Computed values

With r2SCAN, we obtain for Y5In2Si (space group Pbam) a volume-specific absorption cross-section σ_abs/V of a small sphere in H₂O (400–700 nm) of 20 μm²/μm³ and a volume-specific absorption cross-section σ_abs/V of a small sphere in H₂O (700–1350 nm) of 5.6 μm²/μm³.

Calculations on Zr5P2Se4 (space group R-3m) with r2SCAN+rVV10 yield an interband imaginary permittivity ε″ at 3 eV of 9.0 and an interband imaginary permittivity ε″ at 5 eV of 8.5.

With HSE06, we obtain for SrO2 (space group P42/mnm) a calculated smallest direct band-gap energy E_g,dir of 5.80 eV and a bandgap calculated with spin–orbit coupling (SOC) of 5.26 eV.

With r2SCAN+rVV10, we obtain for BaCa2SnBr8 (space group P2/m) a density-of-states mass of conduction electrons of 3.4 mₑ, an effective density of states in the conduction band at 300 K of 1.5e+20 per cm³, an energy separation to the next conduction band of 0.09 eV, a hole mass of 1.3 mₑ, a valence band DOS mass of 1.4 mₑ and a N_V (300 K) of 4.3e+19 per cm³.

With r2SCAN, we obtain for V4W5Mo2 (space group C2/m) an electronic DOS at the Fermi energy of 0.51 per eV per atom.

With r2SCAN, we obtain for Zr5Ru (space group P4/mmm) a formation energy per atom of -0.20 eV per atom.

With r2SCAN, we obtain for La2NiAu3 (space group Pmm2) a lanthanum 5d occupation number per atom of 2.2, a normalized first moment of the occupied La 5d projected density of states about E_F of -2.72 eV, a lanthanum 4f occupation number per atom of 0.2, a normalized first moment of the occupied La 4f projected density of states about E_F of -2.26 eV, a nickel 3d occupation number per atom of 8.9 and a normalized first moment of the occupied Ni 3d projected density of states about E_F of -1.36 eV.

Calculations on PbSeBr6 (space group R-3) with r2SCAN+rVV10 shifted to the HSE06 gap yield a n_o(589 nm) of 3.45 and a n (E ∥ c, λ = 589 nm) of 3.33.

With r2SCAN+rVV10, we obtain for C6H11NO3S (space group C2) a calculated E_g of 4.60 eV.

Calculations on V12Rh3Si (space group Pmmm) with r2SCAN yield a G of 113 GPa, a tensile modulus of 290 GPa, a Poisson's ratio (μ) of 0.29, a D_calc of 7.44 g/cc, a bulk modulus of 227 GPa and a Ranganathan–Ostoja-Starzewski anisotropy index of 0.19.

With r2SCAN, we obtain for ScMnGa2 (space group Cmcm) a real part of the dielectric function at 633 nm of -1.5 and an ε″(633 nm) of 22.

Calculations on Ti4Ni3Pd2 (space group C2/m) with r2SCAN (remark: metallic, and in good metals electrons carry most of the heat) yield a B/G of 3.29, a longitudinal speed of sound of 5.56 km s⁻¹, a shear wave velocity of 2.59 km s⁻¹, an average sound speed v_avg of 2.91 km s⁻¹, a T_Debye of 361 K and a glass limit of κ_lat of 1.0 W/(m K).

With r2SCAN+U, we obtain for Ba2Cu3RhF12 (space group R-3m) an electronic DOS at the Fermi energy of 0.46 per eV per atom.

Calculations on HfRh4Al3 (space group R-3m) with r2SCAN yield an optical reflectivity R at 450 nm of 39 %, an optical reflectivity R at 550 nm of 46 %, an optical reflectivity R at 633 nm of 46 % and an optical reflectivity R at 650 nm of 46 %.

Calculations on Fr3Sb (space group P6_3/mmc) with r2SCAN+rVV10 yield an optical reflectivity R at 450 nm of 33 %, an optical reflectivity R at 550 nm of 33 %, an optical reflectivity R at 633 nm of 27 % and an optical reflectivity R at 650 nm of 28 %.

With r2SCAN, we obtain for CaCu2Ga (space group R-3m) an optical reflectivity R at 450 nm of 48 %, an optical reflectivity R at 550 nm of 61 %, an optical reflectivity R at 633 nm of 73 % and an optical reflectivity R at 650 nm of 75 %.

Calculations on ScFe2GeC (space group Cmcm) with r2SCAN yield a scandium 3d density of states at the Fermi energy per eV per scandium atom of 0.31, an iron 3d density of states at the Fermi energy per eV per iron atom of 0.46, a germanium 4s density of states at the Fermi energy per eV per germanium atom of 0.011, a germanium 4p density of states at the Fermi energy per eV per germanium atom of 0.16 and a carbon 2p density of states at the Fermi energy per eV per carbon atom of 0.13.

With r2SCAN, we obtain for ZrPt6In (space group P4/mmm) an interband imaginary permittivity ε″ at 0.5 eV of 17, an interband imaginary permittivity ε″ at 0.75 eV of 23, an interband imaginary permittivity ε″ at 1 eV of 31, an interband imaginary permittivity ε″ at 1.25 eV of 30, an interband imaginary permittivity ε″ at 1.5 eV of 38 and an interband imaginary permittivity ε″ at 2 eV of 31.

With r2SCAN, we obtain for D03 TaW3 a formation energy per atom of -0.09 eV per atom.

With r2SCAN, we obtain for LaCoIrSn2 (space group P4/nmm) a lanthanum 5d density of states at the Fermi energy per eV per lanthanum atom of 0.56, a lanthanum 4f density of states at the Fermi energy per eV per lanthanum atom of 0.077, a cobalt 3d density of states at the Fermi energy per eV per cobalt atom of 0.86, an iridium 5d density of states at the Fermi energy per eV per iridium atom of 0.31, a tin 5s density of states at the Fermi energy per eV per tin atom of 0.024 and a tin 5p density of states at the Fermi energy per eV per tin atom of 0.25.

Calculations on TaIr2 (space group Cmmm) with r2SCAN yield an unscreened plasma frequency of 3.71 eV, an rms band velocity at the Fermi level of 4.35 ×10⁵ m/s, a product of electrical resistivity ρ and carrier mean free path λ of 17.3 ×10⁻¹⁶ Ω m², a min. plasma freq. of 2.66 eV, an ω_p,max of 4.47 eV and a ρ_0λ along the best axis of 12.0 ×10⁻¹⁶ Ω m².

With r2SCAN, we obtain for Au4Zn (space group I4/m) a CIE L* of 88, an a* of 7, a CIE 1976 b* coordinate of 29 and a colour coordinate C* (CIELAB) of 30.

With r2SCAN, we obtain for Fe3Co (space group Pmma) a real part of the dielectric function at 633 nm of -2.0 and an ε″(633 nm) of 19.

Calculations on NbVZn4 (space group F-43m) with r2SCAN yield a CIE L* of 79, an a* of 1, a CIE 1976 b* coordinate of 0.00 and a colour coordinate C* (CIELAB) of 1.

Calculations on IrCuZn2 (space group P4/mmm) with r2SCAN yield a minimum Cu–Zn interatomic distance of 2.61 Å and a minimum Ir–Zn interatomic distance of 2.61 Å.

With r2SCAN, we obtain for Hf4C3P (space group R-3m) an average atomic basin volume of hafnium from Bader analysis of 11.6 Å^3, an average atomic basin volume of carbon from Bader analysis of 14.4 Å^3 and an average atomic basin volume of phosphorus from Bader analysis of 20.6 Å^3.

Calculations on GdRh2B2C (space group I4/mmm) with r2SCAN yield a formation energy per atom of -0.66 eV per atom.

With HSE06, we obtain for C30H22Fe2N4O4 (space group P-1) a calculated smallest direct band-gap energy E_g,dir of 4.76 eV and a bandgap calculated with spin–orbit coupling (SOC) of 4.72 eV.

Calculations on BaInCrF6 (space group P3m1) with r2SCAN+U shifted to the HSE06 gap yield a threshold energy for direct absorption of 1 per micrometer of 4.10 eV, a calculated blueshift of the absorption onset from the bandgap of 0.08 eV, a threshold energy for direct absorption of 10 per micrometer of 5.23 eV, an absorption coefficient at 589 nm from direct transitions of 0.00 per μm and an ideal solar conversion efficiency of a 0.5 micron thick PV cell without phonon-assisted absorption of 0.0 %.

Calculations on NaCuCo2F8 (space group Cmmm) with r2SCAN+U yield a cell volume per atom of 11.7 Å^3/atom.

Calculations on Rb3K(CO3)2 (space group P-3m1) with r2SCAN yield an average atomic basin volume of rubidium from Bader analysis of 26.7 Å^3, an average atomic basin volume of potassium from Bader analysis of 18.2 Å^3, an average atomic basin volume of carbon from Bader analysis of 3.5 Å^3 and an average atomic basin volume of oxygen from Bader analysis of 17.7 Å^3.

Calculations on CaPtZn2Ge (space group Imm2) with r2SCAN yield an average Ca Bader charge of 1.43 e, an average Pt Bader charge of -1.15 e, an average Zn Bader charge of 0.05 e and an average Ge Bader charge of -0.39 e.